Relaxed structures from a DFT study of a free-standing (-111) film of 6 cation layers cut from monoclinic (P21/c) Hf0.5Zr0.5O2; Hf and Zr in alternate planes, 2×1 cell, bare, doped with 2 La for Hf and 1 O vacancy per 88 Å² cell

They can include metastable forms, forms that only their symmetry keeps from distorting, and reference structures, such as a clean host or a free molecule. Many lattices were held, and may come from another functional. Learned potentials proposed many of the starting structures, and made any amorphous part.

A film (22 Hf, 2 La, 95 O and 24 Zr atoms), relaxed in r2SCAN+rVV10:
143
Lattice="13.4523 0 0 3.2387 6.5365 0 0 0 32.3" pbc="T T F"
O 8.519 4.337 7.02
O 15.246 4.338 7.02
O 5.575 3.489 7.463
O 12.302 3.488 7.462
O 0.291 0.156 7.567
O 7.017 0.156 7.567
O 3.422 2.295 7.874
O 10.149 2.295 7.875
Zr 3.555 4.432 7.883
Zr 10.281 4.432 7.881
Hf 5.41 1.542 8.182
Hf 12.137 1.542 8.182
O 7.298 6.476 8.223
O 14.024 6.476 8.223
Zr 2.098 0.835 8.446
Zr 8.824 0.835 8.446
Hf 7.158 4.425 8.468
Hf 13.885 4.425 8.468
O 7.358 2.287 8.959
O 14.084 2.287 8.959
O 5.182 5.386 9.164
O 11.908 5.385 9.162
O 2.38 4.494 9.51
O 9.106 4.495 9.507
O 5.142 1.857 10.135
O 11.871 1.856 10.135
O 2.39 1.124 10.526
O 9.117 1.122 10.525
O 6.906 4.234 10.741
O 13.633 4.232 10.741
Zr 7.124 2.048 11.068
Zr 13.854 2.049 11.069
O 3.453 6.525 11.16
O 10.179 6.525 11.158
Hf 5.398 5.609 11.294
Hf 12.126 5.607 11.291
Zr 8.868 4.979 11.485
Zr 15.596 4.976 11.489
O 4.113 4.059 11.641
O 10.838 4.059 11.639
Hf 3.875 2.041 11.766
Hf 10.604 2.039 11.762
O 7.347 6.399 12.056
O 14.078 6.397 12.055
O 1.922 2.943 12.286
O 8.649 2.943 12.276
O 5.806 2.123 12.635
O 12.536 2.124 12.636
O 5.164 6.067 13.307
O 11.897 6.067 13.301
O 9.109 5.252 13.691
O 15.837 5.25 13.697
O 3.637 1.835 13.901
O 10.365 1.829 13.896
Zr 7.114 6.16 14.209
Zr 13.851 6.162 14.209
O 6.924 4.116 14.282
O 13.659 4.115 14.299
Hf 2.145 3.246 14.481
Hf 8.871 3.241 14.457
Zr 5.614 2.578 14.639
Zr 12.355 2.566 14.64
O 0.864 1.674 14.784
O 7.581 1.677 14.775
Hf 3.881 6.18 14.9
Hf 10.611 6.185 14.883
O 4.103 3.996 15.219
O 10.845 3.993 15.191
O 5.397 0.561 15.424
O 12.127 0.558 15.432
O 5.819 6.246 15.802
O 12.547 6.248 15.794
O 8.647 3.688 16.428
O 1.914 3.674 16.471
O 5.864 2.861 16.84
O 12.604 2.864 16.849
O 10.366 5.973 17.035
O 3.632 5.986 17.052
Zr 10.635 3.778 17.327
O 10.424 1.728 17.437
Zr 3.864 3.779 17.385
O 3.685 1.728 17.451
Hf 5.634 0.842 17.592
Hf 12.358 0.855 17.638
Zr 2.364 0.196 17.798
Zr 9.122 0.18 17.787
O 7.586 5.825 17.943
O 14.314 5.822 17.946
Hf 7.353 3.797 18.014
Hf 14.097 3.789 18.081
O 7.608 1.603 18.336
O 0.846 1.608 18.386
O 5.391 4.715 18.574
O 12.127 4.704 18.587
O 9.305 3.825 18.874
O 2.575 3.865 18.972
O 12.118 1.239 19.649
O 5.434 1.297 19.584
O 2.611 0.478 19.998
O 9.365 0.485 20.021
O 7.124 3.582 20.162
O 13.843 3.602 20.232
Zr 7.388 1.391 20.473
O 10.41 5.891 20.544
Zr 14.03 1.385 20.581
O 3.69 5.872 20.648
Zr 9.143 4.313 20.82
Hf 5.618 4.998 20.759
Hf 12.355 5.009 20.786
O 11.062 3.416 21.042
Zr 2.348 4.36 21.022
Hf 4.122 1.422 21.12
O 4.338 3.43 21.065
Hf 10.887 1.379 21.295
O 7.652 5.762 21.37
O 14.256 5.744 21.612
O 2.153 2.287 21.749
O 8.847 2.323 21.741
O 6.105 1.572 22.123
O 12.79 1.492 22.184
O 5.557 5.36 22.788
O 11.996 5.385 22.775
O 9.297 4.58 22.972
O 2.658 4.551 23.104
O 3.913 1.079 23.208
O 10.46 1.202 23.41
Zr 7.524 5.515 23.441
Hf 9.003 2.604 23.827
Zr 2.438 2.496 23.851
Zr 13.994 5.537 23.871
O 14.077 3.508 24.019
Zr 5.792 1.862 24.097
O 7.129 3.607 24.217
Hf 10.81 5.507 24.374
O 7.753 1.115 24.452
La 12.42 2.094 24.587
La 4.093 5.439 24.634
O 8.829 6.413 24.792
O 1.401 1.144 24.855
O 4.208 3.005 24.879
O 10.404 3.496 24.98
O 15.45 6.342 25.041
O 12.547 5.409 25.28

A film (22 Hf, 2 La, 95 O and 24 Zr atoms), relaxed in r2SCAN+rVV10:
143
Lattice="13.4523 0 0 3.2387 6.5365 0 0 0 32.2" pbc="T T F"
O 8.488 4.357 6.986
O 15.214 4.357 6.984
O 5.544 3.507 7.43
O 12.27 3.508 7.43
O 0.258 0.176 7.533
O 6.984 0.176 7.534
O 3.39 2.315 7.842
O 10.116 2.315 7.841
Zr 3.522 4.452 7.846
Zr 10.248 4.452 7.85
Hf 5.378 1.561 8.149
Hf 12.104 1.561 8.148
O 7.266 6.495 8.188
O 13.992 6.495 8.188
Zr 2.066 0.854 8.411
Zr 8.792 0.854 8.411
Hf 7.127 4.445 8.434
Hf 13.853 4.445 8.434
O 7.328 2.306 8.927
O 14.053 2.305 8.927
O 5.15 5.404 9.127
O 11.877 5.405 9.129
O 2.347 4.516 9.473
O 9.074 4.515 9.476
O 5.115 1.871 10.102
O 11.838 1.873 10.101
O 2.36 1.139 10.491
O 9.086 1.141 10.491
O 6.875 4.249 10.708
O 13.601 4.251 10.707
Zr 7.099 2.065 11.036
Zr 13.821 2.064 11.036
O 0.182 0.005 11.127
O 6.91 0.006 11.132
Hf 5.368 5.624 11.257
Hf 12.094 5.626 11.26
Zr 8.839 4.993 11.458
Zr 15.562 4.994 11.453
O 4.08 4.075 11.602
O 10.808 4.076 11.606
Hf 3.847 2.056 11.729
Hf 10.572 2.057 11.732
O 7.322 6.414 12.022
O 14.044 6.416 12.022
O 1.892 2.96 12.244
O 8.618 2.96 12.252
O 5.78 2.146 12.601
O 12.502 2.142 12.601
O 5.139 6.079 13.268
O 11.865 6.082 13.275
O 9.084 5.265 13.663
O 15.805 5.269 13.659
O 3.61 1.846 13.864
O 10.335 1.851 13.867
Zr 7.091 6.179 14.174
Zr 13.816 6.178 14.177
O 6.905 4.133 14.272
O 13.623 4.133 14.251
Hf 2.113 3.259 14.43
Hf 8.846 3.261 14.447
Zr 5.601 2.584 14.603
Zr 12.312 2.593 14.606
O 7.562 1.689 14.747
O 14.277 1.693 14.738
Hf 3.852 6.204 14.852
Hf 10.586 6.194 14.864
O 4.088 4.009 15.162
O 10.806 4.012 15.185
O 5.376 0.572 15.392
O 12.092 0.58 15.395
O 5.787 6.277 15.756
O 12.523 6.258 15.773
O 1.887 3.693 16.403
O 8.626 3.683 16.435
O 5.855 2.872 16.814
O 12.56 2.881 16.809
O 3.607 5.99 17
O 10.341 5.994 17.018
Zr 3.871 3.793 17.295
O 3.675 1.744 17.409
O 10.385 1.742 17.433
Zr 10.581 3.792 17.352
Hf 5.611 0.86 17.576
Hf 12.33 0.863 17.581
Zr 2.348 0.21 17.751
Zr 9.089 0.185 17.774
O 7.554 5.84 17.886
O 14.292 5.828 17.918
Hf 7.346 3.815 18.026
Hf 14.048 3.797 18.004
O 0.825 1.618 18.314
O 7.584 1.616 18.338
O 5.379 4.726 18.528
O 12.088 4.718 18.579
O 2.549 3.826 18.851
O 9.281 3.927 18.934
O 5.419 1.217 19.59
O 12.093 1.319 19.568
O 2.6 0.513 19.953
O 9.318 0.466 20.002
O 7.088 3.591 20.163
O 13.822 3.598 20.152
Zr 7.351 1.393 20.481
Zr 14.028 1.398 20.498
O 3.661 5.887 20.45
Hf 5.608 5.02 20.702
Zr 2.383 4.339 20.802
Hf 12.344 4.986 20.822
O 10.434 5.897 20.772
O 4.33 3.426 20.984
Zr 9.053 4.368 20.958
Hf 4.102 1.39 21.146
O 11.025 3.44 21.073
Hf 10.839 1.424 21.179
O 14.338 5.767 21.407
O 7.534 5.766 21.459
O 8.838 2.323 21.705
O 2.104 2.354 21.704
O 6.067 1.534 22.118
O 12.753 1.49 22.081
O 5.308 5.523 22.665
O 2.665 4.637 22.929
O 12.352 5.062 22.917
O 9.205 4.574 23.105
O 3.844 1.206 23.224
O 10.439 1.078 23.304
Zr 14.349 5.554 23.518
Zr 7.235 5.574 23.745
Zr 2.422 2.641 23.798
Hf 8.984 2.561 23.818
O 7.076 3.502 23.858
Zr 5.725 1.962 24.078
O 1.218 1.126 24.338
Hf 4.178 5.581 24.31
La 12.491 2.085 24.369
O 14.207 3.766 24.498
La 10.707 5.486 24.587
O 7.746 1.25 24.666
O 4.17 3.348 24.679
O 5.439 0.055 24.853
O 15.686 6.309 24.876
O 10.414 3.184 25.08
O 5.914 5.558 25.216

A film (22 Hf, 2 La, 95 O and 24 Zr atoms), relaxed in r2SCAN+rVV10:
143
Lattice="13.4523 0 0 3.2387 6.5365 0 0 0 32.3" pbc="T T F"
O 8.499 4.351 6.983
O 15.226 4.351 6.984
O 5.556 3.501 7.428
O 12.283 3.5 7.427
O 0.27 0.169 7.534
O 6.996 0.169 7.534
O 3.402 2.308 7.84
O 10.128 2.308 7.841
Zr 3.535 4.445 7.847
Zr 10.26 4.445 7.845
Hf 5.389 1.555 8.148
Hf 12.117 1.555 8.149
O 7.277 6.489 8.189
O 14.004 6.489 8.19
Zr 2.077 0.848 8.412
Zr 8.803 0.847 8.411
Hf 7.138 4.438 8.433
Hf 13.865 4.438 8.433
O 7.339 2.299 8.926
O 14.066 2.299 8.927
O 5.163 5.398 9.128
O 11.889 5.397 9.125
O 2.361 4.505 9.475
O 9.086 4.508 9.473
O 5.124 1.869 10.101
O 11.853 1.869 10.102
O 2.371 1.136 10.492
O 9.099 1.134 10.491
O 6.887 4.245 10.707
O 13.614 4.243 10.708
Zr 7.107 2.058 11.035
Zr 13.836 2.059 11.038
O 3.434 6.536 11.127
O 10.159 6.536 11.123
Hf 5.38 5.62 11.259
Hf 12.106 5.618 11.255
Zr 8.848 4.989 11.452
Zr 15.578 4.986 11.455
O 4.095 4.07 11.608
O 10.819 4.07 11.604
Hf 3.858 2.051 11.732
Hf 10.586 2.052 11.73
O 7.329 6.409 12.022
O 14.061 6.408 12.019
O 8.631 2.954 12.245
O 1.905 2.954 12.254
O 5.79 2.133 12.602
O 12.519 2.138 12.605
O 5.148 6.081 13.273
O 11.878 6.077 13.265
O 9.091 5.264 13.658
O 15.822 5.26 13.662
O 3.62 1.847 13.868
O 10.348 1.841 13.864
O 6.908 4.127 14.246
Zr 7.098 6.173 14.177
Zr 13.834 6.174 14.169
O 13.644 4.127 14.266
Hf 8.853 3.254 14.432
Hf 2.129 3.256 14.45
Zr 5.599 2.59 14.605
Zr 12.335 2.582 14.61
O 7.566 1.687 14.749
O 0.849 1.686 14.759
Hf 10.593 6.192 14.848
Hf 3.869 6.19 14.863
O 4.087 4.006 15.186
O 10.823 4.003 15.165
O 5.38 0.573 15.392
O 12.114 0.568 15.392
O 5.806 6.247 15.77
O 12.532 6.256 15.751
O 1.906 3.689 16.444
O 8.623 3.707 16.404
O 5.844 2.88 16.806
O 12.59 2.876 16.814
O 3.62 5.991 17.018
O 10.349 5.983 16.998
Zr 10.595 3.79 17.314
O 3.666 1.738 17.412
O 10.409 1.737 17.383
Zr 3.865 3.785 17.35
Hf 5.619 0.857 17.558
Hf 12.35 0.863 17.58
Zr 9.103 0.198 17.736
Zr 2.355 0.194 17.77
O 7.573 5.839 17.923
O 14.306 5.832 17.91
Hf 7.333 3.811 18.003
Hf 14.081 3.797 18.036
O 0.849 1.619 18.343
O 7.585 1.62 18.282
O 12.122 4.718 18.531
O 5.362 4.716 18.562
O 9.278 3.828 18.872
O 2.569 3.867 18.964
O 5.405 1.355 19.542
O 12.129 1.284 19.579
O 9.364 0.521 19.943
O 2.584 0.464 19.963
O 7.089 3.593 20.143
O 13.839 3.614 20.198
Zr 7.387 1.415 20.429
O 10.385 5.914 20.417
Zr 14.044 1.379 20.532
Hf 12.344 5.051 20.693
O 3.641 5.868 20.672
Zr 9.077 4.394 20.843
Hf 5.604 5.003 20.796
O 11.058 3.483 21.013
Zr 2.333 4.32 20.964
Hf 4.133 1.356 21.099
Hf 10.879 1.46 21.171
O 4.298 3.432 21.185
O 7.574 5.761 21.391
O 14.308 5.802 21.512
O 2.164 2.247 21.724
O 8.86 2.353 21.662
O 6.141 1.503 22.071
O 12.801 1.617 22.117
O 12.005 5.546 22.634
O 5.421 5.447 22.776
O 9.322 4.607 22.969
O 3.985 1.077 23.193
O 10.509 1.255 23.279
O 15.568 4.365 23.311
Zr 14.033 5.753 23.719
Zr 2.627 2.443 23.824
Hf 9.005 2.596 23.754
Zr 7.32 5.506 23.755
O 7.152 3.43 24.014
Zr 5.875 1.788 24.061
Hf 10.785 5.428 24.235
O 7.928 1 24.434
La 12.414 2.268 24.443
La 4.151 5.558 24.738
O 1.172 1.617 24.771
O 4.313 3.057 24.794
O 8.986 6.407 24.766
O 12.73 4.809 24.907
O 12.146 0.017 24.973
O 10.362 3.475 24.961
O 6.249 5.812 25.317

A film (22 Hf, 2 La, 95 O and 24 Zr atoms), relaxed in r2SCAN+rVV10:
143
Lattice="13.4523 0 0 3.2387 6.5365 0 0 0 32.5" pbc="T T F"
O 8.485 4.394 7.015
O 15.211 4.394 7.014
O 5.54 3.552 7.46
O 12.266 3.553 7.46
O 0.254 0.228 7.565
O 6.98 0.228 7.565
O 3.386 2.375 7.91
O 10.112 2.375 7.909
Zr 3.516 4.503 7.878
Zr 10.243 4.504 7.879
O 4.012 0.008 8.179
O 10.739 0.008 8.18
Hf 5.373 1.609 8.181
Hf 12.099 1.61 8.181
Zr 2.061 0.901 8.446
Zr 8.788 0.901 8.446
Hf 7.122 4.497 8.462
Hf 13.848 4.497 8.462
O 7.324 2.355 8.965
O 14.049 2.355 8.966
O 5.148 5.452 9.161
O 11.873 5.454 9.161
O 2.332 4.601 9.499
O 9.059 4.601 9.5
O 5.115 1.886 10.139
O 11.838 1.889 10.139
O 2.357 1.175 10.529
O 9.083 1.177 10.529
O 6.872 4.293 10.742
O 13.597 4.296 10.741
Zr 7.091 2.108 11.071
Zr 13.814 2.107 11.073
O 0.185 0.053 11.197
O 6.911 0.053 11.203
Hf 5.364 5.664 11.299
Hf 12.092 5.665 11.3
Zr 8.837 5.033 11.489
Zr 15.561 5.035 11.488
O 4.066 4.111 11.6
O 10.795 4.111 11.603
Hf 3.842 2.097 11.765
Hf 10.573 2.096 11.769
O 7.32 6.45 12.069
O 14.046 6.454 12.073
O 1.887 3.002 12.277
O 8.617 2.998 12.287
O 5.768 2.23 12.633
O 12.495 2.221 12.638
O 5.143 6.051 13.32
O 11.874 6.055 13.321
O 9.081 5.281 13.707
O 15.802 5.287 13.706
O 3.606 1.865 13.893
O 10.34 1.872 13.904
Zr 7.087 6.199 14.216
Zr 13.817 6.197 14.223
O 6.917 4.162 14.39
O 13.626 4.162 14.373
Hf 2.114 3.273 14.471
Hf 8.85 3.275 14.475
Zr 5.597 2.601 14.648
O 7.544 1.704 14.715
O 14.267 1.694 14.719
Zr 12.321 2.596 14.665
Hf 3.848 6.211 14.911
Hf 10.58 6.22 14.904
O 4.091 4.016 15.212
O 10.814 4.025 15.239
O 5.371 0.597 15.438
O 12.092 0.591 15.472
O 5.776 6.338 15.799
O 12.504 6.393 15.799
O 1.909 3.601 16.45
O 8.663 3.549 16.493
O 12.547 2.849 16.881
O 5.86 2.865 16.891
O 10.332 5.988 17.04
O 3.61 5.954 17.058
Zr 3.848 3.768 17.363
Zr 10.608 3.782 17.403
O 3.698 1.716 17.52
Hf 5.613 0.838 17.646
Hf 12.334 0.818 17.695
O 10.446 1.742 17.733
Zr 2.36 0.2 17.797
Zr 9.095 0.162 17.813
O 14.259 5.778 17.794
O 7.549 5.787 17.852
Hf 7.397 3.774 18.05
Hf 14.067 3.781 18.061
O 0.808 1.591 18.325
O 7.578 1.581 18.411
O 12.07 4.739 18.606
O 5.358 4.733 18.66
O 2.551 3.84 18.88
O 9.293 3.983 18.967
O 5.437 1.094 19.688
O 12.142 0.657 19.816
O 2.735 0.391 20.015
O 9.281 0.415 20.073
O 7.224 3.508 20.212
O 13.782 3.72 20.185
Zr 7.358 1.313 20.547
La 14.162 1.462 20.742
Zr 5.804 4.912 20.737
O 10.378 5.839 20.816
Hf 12.302 4.97 20.904
O 11.028 3.325 20.998
O 4.556 3.364 20.988
Zr 9.127 4.258 21.034
La 2.461 4.688 21.001
Hf 4.176 1.392 21.3
Zr 10.783 1.289 21.368
O 7.501 5.618 21.736
O 14.051 5.767 21.839
O 8.841 2.244 21.867
O 2.407 2.416 21.945
O 6.086 1.495 22.218
O 4.537 5.789 22.18
O 12.599 1.622 22.403
O 12 5.179 22.963
O 9.336 4.508 23.207
O 3.903 1.067 23.426
O 2.403 4.59 23.406
O 10.476 1.119 23.538
Hf 2.414 2.598 23.947
Zr 7.462 5.53 23.915
Hf 9.079 2.537 23.952
O 7.163 3.443 24.071
Zr 13.937 5.497 24.063
Zr 5.817 1.867 24.196
Hf 4.026 5.641 24.197
O 1.074 1.099 24.355
Zr 12.458 1.924 24.352
O 13.907 3.431 24.418
O 7.78 1.059 24.499
Hf 10.852 5.432 24.55
O 4.228 3.268 24.697
O 10.773 3.275 24.974
O 5.834 5.544 24.964
O 8.921 6.387 25.019
O 15.623 6.512 25.006
O 12.574 5.581 25.486

A film (22 Hf, 2 La, 95 O and 24 Zr atoms), relaxed in r2SCAN+rVV10:
143
Lattice="13.4523 0 0 3.2387 6.5365 0 0 0 32.5" pbc="T T F"
O 8.503 4.358 7.01
O 15.232 4.359 7.013
O 5.559 3.512 7.456
O 12.289 3.509 7.453
O 0.276 0.181 7.561
O 7 0.18 7.558
O 3.406 2.322 7.876
O 10.134 2.321 7.873
Zr 3.54 4.457 7.876
Zr 10.264 4.456 7.87
Hf 5.393 1.565 8.174
Hf 12.123 1.565 8.174
O 7.279 6.499 8.203
O 14.007 6.499 8.206
Zr 2.082 0.858 8.44
Zr 8.809 0.857 8.435
Hf 13.87 4.449 8.46
Hf 7.142 4.451 8.461
O 7.343 2.31 8.953
O 14.071 2.31 8.956
O 5.167 5.41 9.16
O 11.895 5.407 9.15
O 2.363 4.527 9.502
O 9.087 4.528 9.496
O 5.128 1.869 10.128
O 11.861 1.87 10.128
O 2.375 1.145 10.522
O 9.105 1.14 10.516
O 6.891 4.255 10.734
O 13.62 4.252 10.736
Zr 7.11 2.066 11.059
Zr 13.842 2.068 11.066
O 0.202 0.01 11.165
O 6.927 0.009 11.158
Hf 5.382 5.63 11.295
Hf 12.113 5.625 11.282
Zr 8.851 5 11.477
Zr 15.584 4.995 11.486
O 4.097 4.078 11.63
O 10.821 4.078 11.62
Hf 3.863 2.06 11.762
Hf 10.594 2.059 11.752
O 14.072 6.417 12.047
O 7.328 6.417 12.056
O 1.909 2.965 12.286
O 8.637 2.963 12.265
O 5.793 2.15 12.624
O 12.523 2.156 12.632
O 5.145 6.072 13.314
O 11.896 6.07 13.29
O 9.093 5.267 13.68
O 15.827 5.271 13.702
O 10.356 1.842 13.885
O 3.624 1.852 13.895
Zr 7.09 6.176 14.21
Zr 13.848 6.18 14.199
O 6.918 4.133 14.3
O 13.65 4.135 14.308
Hf 8.866 3.254 14.437
Hf 2.132 3.262 14.479
Zr 5.606 2.588 14.636
Zr 12.342 2.585 14.64
O 7.573 1.686 14.737
O 0.848 1.692 14.779
Hf 3.868 6.198 14.921
Hf 10.598 6.198 14.863
O 4.09 4.003 15.226
O 10.837 4.012 15.18
O 5.38 0.57 15.421
O 12.113 0.582 15.447
O 5.799 6.276 15.807
O 12.54 6.279 15.778
O 8.661 3.652 16.422
O 1.899 3.691 16.475
O 5.88 2.828 16.809
O 12.579 2.895 16.864
O 10.354 6.003 16.995
O 3.608 5.973 17.075
Zr 10.62 3.811 17.346
Zr 3.846 3.761 17.379
O 3.677 1.723 17.463
O 10.402 1.758 17.486
Hf 5.617 0.859 17.58
Hf 12.348 0.875 17.659
Zr 2.356 0.165 17.829
Zr 9.108 0.19 17.757
O 7.588 5.836 17.9
O 14.296 5.827 17.932
Hf 7.393 3.818 17.981
Hf 14.081 3.8 18.064
O 0.842 1.621 18.316
O 7.56 1.569 18.368
O 5.421 4.642 18.472
O 12.083 4.764 18.592
O 9.345 4.04 18.898
O 2.571 3.821 19.034
O 12.017 1.191 19.67
O 5.376 1.37 19.669
O 2.726 0.345 20.004
O 9.262 0.5 20.03
O 7.332 3.493 20.07
O 13.765 3.756 20.215
Zr 7.369 1.428 20.489
La 0.712 1.404 20.714
O 3.563 5.707 20.669
Hf 12.266 5.067 20.821
La 5.505 4.508 20.917
O 10.318 5.987 20.852
O 10.984 3.476 20.973
Zr 9.1 4.325 20.96
Zr 15.563 4.528 21.018
Hf 4.151 1.01 21.256
Zr 10.795 1.44 21.265
O 2.76 2.592 21.702
O 7.612 5.622 21.706
O 14.149 5.837 21.67
O 8.835 2.327 21.822
O 5.886 2.055 22.079
O 12.567 1.863 22.312
O 12.096 5.151 22.873
O 5.401 5.276 23.024
O 9.277 4.493 23.215
O 2.512 4.652 23.175
O 3.881 1.048 23.421
O 10.502 1.121 23.481
Hf 2.477 2.642 23.81
Hf 9.089 2.568 23.902
O 7.71 0.987 23.993
O 1.103 1.063 23.976
Zr 13.958 5.554 24.003
Zr 5.797 1.851 24.147
Zr 7.223 5.477 24.118
Zr 12.509 1.949 24.252
O 14.041 3.459 24.397
Hf 10.823 5.45 24.392
O 7.226 3.401 24.496
Hf 4.115 5.587 24.48
O 4.146 3.288 24.77
O 10.849 3.281 24.867
O 12.417 0.002 24.978
O 8.913 6.452 24.962
O 12.551 5.674 25.362
O 5.821 5.712 25.49

A film (22 Hf, 2 La, 95 O and 24 Zr atoms), relaxed in r2SCAN+rVV10:
143
Lattice="13.4523 0 0 3.2387 6.5365 0 0 0 32.5" pbc="T T F"
O 8.548 4.339 7.023
O 15.277 4.342 7.029
O 5.603 3.494 7.472
O 12.333 3.49 7.47
O 0.321 0.16 7.573
O 7.046 0.158 7.571
O 3.451 2.298 7.878
O 10.179 2.298 7.879
Zr 3.584 4.436 7.892
Zr 10.309 4.436 7.884
Hf 5.437 1.545 8.187
Hf 12.167 1.545 8.189
O 7.326 6.479 8.227
O 14.055 6.479 8.23
Zr 2.126 0.84 8.454
Zr 8.853 0.838 8.45
Hf 7.187 4.429 8.473
Hf 13.915 4.427 8.476
O 7.386 2.288 8.964
O 14.115 2.29 8.968
O 5.211 5.391 9.174
O 11.94 5.387 9.165
O 2.411 4.494 9.52
O 9.135 4.497 9.51
O 5.169 1.861 10.139
O 11.904 1.859 10.144
O 2.417 1.131 10.535
O 9.149 1.124 10.529
O 6.935 4.234 10.745
O 13.664 4.232 10.75
Zr 7.153 2.049 11.073
Zr 13.886 2.052 11.08
O 3.482 6.527 11.167
O 10.209 6.525 11.155
Hf 5.427 5.612 11.303
Hf 12.157 5.609 11.293
Zr 8.896 4.982 11.488
Zr 15.629 4.977 11.5
O 10.869 4.061 11.643
O 4.145 4.061 11.658
Hf 3.905 2.041 11.776
Hf 10.637 2.042 11.767
O 7.37 6.399 12.059
O 14.114 6.399 12.057
O 1.952 2.947 12.306
O 8.683 2.945 12.278
O 5.837 2.107 12.637
O 12.571 2.127 12.651
O 5.185 6.083 13.317
O 11.934 6.074 13.3
O 9.139 5.259 13.685
O 15.869 5.259 13.714
O 3.665 1.839 13.91
O 10.397 1.831 13.9
Zr 7.14 6.16 14.217
Zr 13.886 6.169 14.209
O 6.954 4.112 14.255
O 13.694 4.119 14.305
Hf 2.172 3.249 14.502
Hf 8.904 3.247 14.451
Zr 5.644 2.582 14.644
Zr 12.378 2.583 14.652
O 0.898 1.681 14.834
O 7.623 1.681 14.784
Hf 3.918 6.18 14.919
Hf 10.639 6.186 14.876
O 4.116 3.992 15.239
O 10.875 4.004 15.183
O 5.423 0.556 15.423
O 12.155 0.572 15.449
O 5.857 6.2 15.813
O 12.589 6.237 15.793
O 8.681 3.758 16.418
O 1.933 3.702 16.514
O 5.912 2.841 16.792
O 12.626 2.911 16.868
O 10.398 6.006 17.019
O 3.646 5.988 17.079
O 3.689 1.711 17.429
O 10.449 1.749 17.414
Zr 3.891 3.74 17.399
Zr 10.645 3.819 17.36
Hf 5.679 0.88 17.583
Hf 12.371 0.873 17.624
Zr 2.366 0.167 17.823
Zr 9.148 0.206 17.765
Hf 7.421 3.828 18.001
O 14.358 5.831 18.014
Hf 14.1 3.799 18.091
O 7.63 5.893 18.099
O 7.688 1.623 18.301
O 0.83 1.639 18.379
O 5.453 4.646 18.452
O 12.124 4.769 18.597
O 9.396 3.953 18.915
O 2.662 3.776 19.12
O 5.54 1.662 19.495
O 12.095 1.303 19.646
O 2.323 0.316 19.945
O 9.313 0.536 20.02
O 7.339 3.556 20.075
O 13.732 3.625 20.224
Zr 14.016 1.327 20.526
Zr 7.413 1.498 20.469
O 3.395 5.876 20.747
O 10.271 6.027 20.714
Hf 12.254 5.065 20.792
La 5.439 4.563 20.925
Zr 9.089 4.346 20.991
La 4.077 1.094 21.136
O 11.027 3.469 21.073
Zr 15.505 4.447 21.061
Hf 10.828 1.438 21.256
O 14.128 5.808 21.594
O 8.881 2.328 21.807
O 2.116 2.393 21.778
O 7.518 5.469 21.759
O 6.041 2.156 22.143
O 12.762 1.622 22.184
O 12.031 5.354 22.81
O 5.327 5.526 22.983
O 2.628 4.573 23.078
O 9.341 4.535 23.184
O 10.579 1.179 23.368
O 3.886 1.155 23.526
Hf 2.409 2.601 23.853
Hf 9.129 2.614 23.885
Zr 13.927 5.576 23.952
O 7.772 1.057 24.13
O 13.938 3.518 24.136
Zr 7.224 5.541 24.079
Zr 5.829 1.933 24.161
Zr 12.541 1.914 24.169
O 7.273 3.476 24.448
Hf 10.816 5.51 24.388
O 1.075 1.153 24.454
Hf 4.117 5.547 24.512
O 10.9 3.28 24.82
O 4.129 3.369 24.795
O 8.938 6.477 24.918
O 15.607 6.47 24.877
O 12.579 5.674 25.335
O 5.855 5.637 25.477
